{"compound": "shorted parallel-plate capacitor made of (0001)-oriented WZ Al0.75Y0.25N and (111)-oriented, tantalum-terminated TaN electrodes", "system": "monodomain ordered-alloy ferroelectric (zigzag minority-cation chains) 8 cation layers thick, B1 TaN constrained to its in-plane lattice, abrupt interfaces", "method": "TASK on r2SCAN+rVV10 geometries", "remark": "the same calculation in HSE06 missed its lab check; the electrode is strained by up to 7.8%; an electrode reconstructed", "Φ_n (P pointing away from the interface) [eV]": 1.71, "electron SBH at the interface on the head side of the polarization vector [eV]": 2.11, "hole barrier Φ_h at the interface with negative bound polarization charge [eV]": 2.60, "hole injection barrier at the electrode to which the polarization points [eV]": 2.20}
{"compound": "a shorted capacitor of tetragonal (P4mm) KNbO3 (001) between Al(001) electrodes", "system": "16 cation planes thick, ending in NbO2 below and KO above, fcc Al strained to fit the film, abrupt single-domain model, polarized away from the top interface", "method": "r2SCAN+rVV10", "remark": "the same calculation in HSE06 missed its lab check; an electrode reconstructed; sensitive to the k-mesh; carriers spilled into the film in r2SCAN+rVV10, so barriers and fields reflect a pinned band edge, not the interface", "Φ_n (P pointing away from the interface) [eV]": -0.05, "electron SBH at the interface on the head side of the polarization vector [eV]": -0.45, "hole barrier Φ_h at the interface with negative bound polarization charge [eV]": 2.02, "hole injection barrier at the electrode to which the polarization points [eV]": 2.42}
{"compound": "shorted metal-ferroelectric-metal structure of Pca2_1 Hf0.5Zr0.5O2(001) with Ti-terminated TiN(111) as top and bottom electrodes", "system": "8 cation planes thick, ordered alloy, rock-salt TiN strained to fit the film, abrupt single-domain model, polarization counted from cubic fluorite, with Ti in place of all the outermost cations at its top interface, polarized away from the top interface", "method": "PBEsol on r2SCAN+rVV10 geometries", "remark": "the same calculation in HSE06 missed its lab check; the film became distorted at an interface", "Φ_n (P pointing away from the interface) [eV]": 1.11, "electron SBH at the interface on the head side of the polarization vector [eV]": 0.40, "hole barrier Φ_h at the interface with negative bound polarization charge [eV]": 2.90, "hole injection barrier at the electrode to which the polarization points [eV]": 3.61}
{"compound": "a shorted capacitor of wurtzite Al0.67Sc0.33N (0001) between Al-ended RuAl(001) electrodes", "system": "8 cation planes thick, ordered alloy with zigzag chains of the rarer cation, CsCl-type RuAl strained to fit the film, abrupt single-domain model", "method": "HSE06 band edges on the r2SCAN+rVV10 line-up", "remark": "this method missed its lab check; the electrode is strained by up to 5.5%", "Φ_n (P pointing away from the interface) [eV]": 1.11, "electron SBH at the interface on the head side of the polarization vector [eV]": 1.15, "hole barrier Φ_h at the interface with negative bound polarization charge [eV]": 3.10, "hole injection barrier at the electrode to which the polarization points [eV]": 3.06}
{"compound": "short-circuited Mo(110)/Pca2_1-Hf0.5Zr0.5O2(001)/Mo(110) heterostructure", "system": "8 cation planes thick, ordered alloy, bcc Mo strained to fit the film, abrupt single-domain model, polarization counted from cubic fluorite, with 1 O removed for each outermost cation at its top interface, polarized toward the top interface", "method": "PBEsol with a finer k-mesh on r2SCAN+rVV10 geometries", "remark": "the same calculation in HSE06 missed its lab check", "Φ_n (P pointing away from the interface) [eV]": 1.24, "electron SBH at the interface on the head side of the polarization vector [eV]": 0.35, "hole barrier Φ_h at the interface with negative bound polarization charge [eV]": 2.76, "hole injection barrier at the electrode to which the polarization points [eV]": 3.66}
{"compound": "a shorted capacitor of tetragonal (P4mm) KNbO3 (001) between Pt(001) electrodes", "system": "17 cation planes thick, ending in NbO2, fcc Pt strained to fit the film, abrupt single-domain model", "method": "TASK on r2SCAN+rVV10 geometries", "remark": "the same calculation in HSE06 missed its lab check; sensitive to the k-mesh; carriers spilled into the film in r2SCAN+rVV10, so barriers and fields reflect a pinned band edge, not the interface", "Φ_n (P pointing away from the interface) [eV]": 0.13, "electron SBH at the interface on the head side of the polarization vector [eV]": -0.48, "hole barrier Φ_h at the interface with negative bound polarization charge [eV]": 2.31, "hole injection barrier at the electrode to which the polarization points [eV]": 2.92}
{"compound": "a shorted capacitor of polar (Pca21) ZrO2 (111) between V-ended VN(111) electrodes", "system": "6 cation planes thick, rock-salt VN strained to fit the film, abrupt single-domain model, polarization counted from cubic fluorite", "method": "r2SCAN+rVV10", "remark": "the same calculation in HSE06 missed its lab check; the electrode is strained by up to 6.5%; an electrode reconstructed; the film became distorted at an interface", "Φ_n (P pointing away from the interface) [eV]": 0.71, "electron SBH at the interface on the head side of the polarization vector [eV]": 1.02, "hole barrier Φ_h at the interface with negative bound polarization charge [eV]": 3.66, "hole injection barrier at the electrode to which the polarization points [eV]": 3.35}
{"compound": "short-circuited capacitor of tetragonal P42/nmc HfO2(100) with Si-terminated CoSi2(001) electrodes", "system": "8 cation planes thick, clamped to the polar phase's lattice, pseudocubic indices, fourfold axis in the plane along the polar phase's long axis, fluorite-type CoSi2 strained to fit the film, abrupt single-domain model", "method": "r2SCAN+rVV10", "remark": "the same calculation in HSE06 missed its lab check; the electrode is strained by up to 5.6%; the film's middle turned polar", "n-type Schottky barrier height Φ_Bn (mean of the two interfaces) [eV]": 2.03, "two-interface average hole barrier Φ_h [eV]": 2.94}
{"compound": "ferroelectric orthorhombic (Pca2_1) Hf0.5Zr0.5O2(111) sandwiched between short-circuited Ni(111) electrodes", "system": "film thickness 6 cation planes, chemically ordered alloy, face-centered cubic nickel strained in-plane to match the film, atomically sharp interfaces, single-domain state, P measured from cubic fluorite", "method": "r2SCAN+rVV10", "remark": "the same calculation in HSE06 missed its lab check", "Φ_n (P pointing away from the interface) [eV]": 1.56, "electron SBH at the interface on the head side of the polarization vector [eV]": 1.66, "hole barrier Φ_h at the interface with negative bound polarization charge [eV]": 3.03, "hole injection barrier at the electrode to which the polarization points [eV]": 2.93}
{"compound": "short-circuited NiSi2(001)/ZrO2(001)/NiSi2(001) capacitor with a ferroelectric Pca2_1 film and Si-terminated electrodes", "system": "8-cation-layer film, CaF2-type NiSi2 electrodes strained to the film's lattice, monodomain, sharp interfaces, polarization referenced to the cubic fluorite phase", "method": "r2SCAN+rVV10", "remark": "the same calculation in HSE06 missed its lab check; the electrode is strained by up to 5.8%; an electrode reconstructed", "Φ_n (P pointing away from the interface) [eV]": 1.22, "electron SBH at the interface on the head side of the polarization vector [eV]": 1.04, "hole barrier Φ_h at the interface with negative bound polarization charge [eV]": 3.15, "hole injection barrier at the electrode to which the polarization points [eV]": 3.33}
{"compound": "short-circuited W(110)/Pca2_1-Hf0.5Zr0.5O2(001)/W(110) heterostructure", "system": "8 cation planes thick, ordered alloy, bcc W strained to fit the film, abrupt single-domain model, polarization counted from cubic fluorite, with 1/6 O removed for each outermost cation at its top interface, polarized toward the top interface", "method": "PBEsol with a finer k-mesh on r2SCAN+rVV10 geometries", "remark": "the same calculation in HSE06 missed its lab check", "Φ_n (P pointing away from the interface) [eV]": 1.38, "electron SBH at the interface on the head side of the polarization vector [eV]": 1.48, "hole barrier Φ_h at the interface with negative bound polarization charge [eV]": 2.67, "hole injection barrier at the electrode to which the polarization points [eV]": 2.57}
{"compound": "tetragonal P4mm PbTiO3(001) ferroelectric capacitor with Pt(001) electrodes under short-circuit boundary conditions", "system": "single-domain PbO-terminated slab at -2% biaxial misfit strain, 17 cation layers thick, fcc Pt constrained to the slab's in-plane lattice, abrupt contacts", "method": "PBEsol on r2SCAN+rVV10 geometries", "remark": "the same calculation in HSE06 missed its lab check", "Φ_n (P pointing away from the interface) [eV]": 1.32, "electron SBH at the interface on the head side of the polarization vector [eV]": 0.73, "hole barrier Φ_h at the interface with negative bound polarization charge [eV]": 0.41, "hole injection barrier at the electrode to which the polarization points [eV]": 1.00}
{"compound": "w-AlN(0001) parallel-plate capacitor (VN(110) plates, shorted, V = 0)", "system": "single-domain film of 8 cation layers, sharp interfaces, rocksalt VN electrodes strained to the film lattice", "method": "spin-polarized r2SCAN+rVV10 on geometries relaxed without spin", "remark": "the same calculation in HSE06 missed its lab check; the electrode is strained by up to 7.3%; an electrode reconstructed", "Φ_n (P pointing away from the interface) [eV]": 3.00, "electron SBH at the interface on the head side of the polarization vector [eV]": 2.52, "hole barrier Φ_h at the interface with negative bound polarization charge [eV]": 1.91, "hole injection barrier at the electrode to which the polarization points [eV]": 2.39}
{"compound": "a shorted capacitor of tetragonal (P4mm) BaTiO3 (001) between SrO-ended SrRuO3(001) electrodes", "system": "17 cation planes thick, ending in TiO2, at -2% biaxial strain, cubic perovskite SrRuO3 strained to fit the film, abrupt single-domain model", "method": "TASK on r2SCAN+rVV10 geometries", "remark": "the same calculation in HSE06 missed its lab check; sensitive to spin; a band edge is near the Fermi level in r2SCAN+rVV10, so carriers may spill into the film", "Φ_n (P pointing away from the interface) [eV]": 1.60, "electron SBH at the interface on the head side of the polarization vector [eV]": 0.24, "hole barrier Φ_h at the interface with negative bound polarization charge [eV]": 1.06, "hole injection barrier at the electrode to which the polarization points [eV]": 2.43}
{"compound": "short-circuited TaN(110)/Hf0.5Zr0.5O2(001)/TaN(110) capacitor with a ferroelectric Pca2_1 film", "system": "ordered alloy, 8 cation layers thick, TaN (NaCl structure) strained to the film's in-plane lattice, single-domain state, abrupt interfaces, polarization zero at cubic fluorite", "method": "r2SCAN+rVV10", "remark": "the same calculation in HSE06 missed its lab check", "Φ_n (P pointing away from the interface) [eV]": 1.64, "electron SBH at the interface on the head side of the polarization vector [eV]": 0.97, "hole barrier Φ_h at the interface with negative bound polarization charge [eV]": 2.95, "hole injection barrier at the electrode to which the polarization points [eV]": 3.63}
{"compound": "a shorted capacitor of wurtzite GaN (0001) between Zr-ended ZrN(111) electrodes", "system": "8 cation planes thick, rock-salt ZrN strained to fit the film, abrupt single-domain model", "method": "RPBE on r2SCAN+rVV10 geometries", "remark": "the same calculation in HSE06 missed its lab check; carriers spilled into the film in r2SCAN+rVV10, so barriers and fields reflect a pinned band edge, not the interface; in GaN, electron barriers came out too high and hole barriers too low", "Φ_n (P pointing away from the interface) [eV]": -0.92, "electron SBH at the interface on the head side of the polarization vector [eV]": 0.63, "hole barrier Φ_h at the interface with negative bound polarization charge [eV]": 2.90, "hole injection barrier at the electrode to which the polarization points [eV]": 1.35}